## thortveitite-type Y2Si2O7, Br atom occupying an O lattice site (site 1 of 3), 1 in 21
DFT (LDA) results
net spin moment of the cell: 0.926 μB
largest spin moment on one atom: 0.130 μB

## SrInClBr2 in P2_1/m, neutral Cl vacancy, 30-atom cell
DFT-HSE06 results
net spin moment of the cell: 1 μB

## Te4O9 in R-3, Pb substituting for Te (6-fold site), 1 in 8
rev-vdW-DF2 results
remark: doubtful: the moment doesn't fit the electron count, so bands are partly filled on this k-mesh
net spin moment of the cell: 0.669 μB
largest spin moment on one atom: 0.053 μB

## Sc2InN3 in P2/m, Hg atom occupying an In lattice site, 1 in 4
r²SCAN+D3(BJ) results
net spin moment of the cell: 1 μB
largest spin moment on one atom: 0.191 μB

## monoclinic La2SiO5, H atom occupying an O lattice site (site 4 of 5), 1 in 40
AM05 results
net spin moment of the cell: 1 μB
largest spin moment on one atom: 0.155 μB

## In2Ga2P3As in Amm2, Ti substituting for In, 1 in 8
r²SCAN+rVV10 results
net spin moment of the cell: 1 μB
largest spin moment on one atom: 0.783 μB

## wolframite-type MgMoO4, Ag atom occupying a Mo lattice site, 12.5% Ag
DFT-PBEsol results
net spin moment of the cell: 1 μB
largest spin moment on one atom: 0.357 μB

## CdRhF6 in R-3, neutral Cd vacancy, 32-atom cell
DFT (LDA) results
net spin moment of the cell: 6 μB
largest spin moment on one atom: 0.942 μB

## Lu2S2Te in Immm, P atom occupying a S lattice site, 1 in 10
DFT-r2SCAN results
net spin moment of the cell: 1 μB
largest spin moment on one atom: 0.414 μB

## Zn2SiO4-V in Imma, Co substituting for Zn (site 2 of 3), 1 in 8
DFT-PBEsol results
net spin moment of the cell: 3 μB
largest spin moment on one atom: 2.569 μB

## ilmenite NiTiO3 in R-3, Se atom occupying a Ti lattice site, 1 in 8
DFT-r2SCAN results
remark: not the ground state
net spin moment of the cell: 16 μB
largest spin moment on one atom: 1.672 μB

## Na2Li2ZrO4 in C2/m, neutral Li vacancy, 27-atom cell
SCAN+rVV10 results
net spin moment of the cell: 1 μB
largest spin moment on one atom: 0.192 μB

## La2S3 in C2/m, neutral S vacancy (site 2 of 2), 30-atom cell
DFT-r2SCAN results
remark: doubtful: the moment doesn't fit the electron count, so bands are partly filled on this k-mesh
net spin moment of the cell: 1.556 μB
largest spin moment on one atom: 0.107 μB

## NaInTiF6 in P312, O atom occupying a F lattice site, 1 in 18
r²SCAN+rVV10 results
remark: doubtful: it relaxed to a cell whose proportions differ from the given one's by over 8%
net spin moment of the cell: 1 μB
largest spin moment on one atom: 0.185 μB

## ZnCrPO5 in P-1, Cu atom occupying a Zn lattice site, 1 in 4
DFT-PBEsol results
net spin moment of the cell: 1 μB
largest spin moment on one atom: 2.356 μB

## Sn2PO4Cl in Ama2, As atom occupying an O lattice site (site 3 of 3), 1 in 24
WC results
net spin moment of the cell: 1 μB
largest spin moment on one atom: 0.559 μB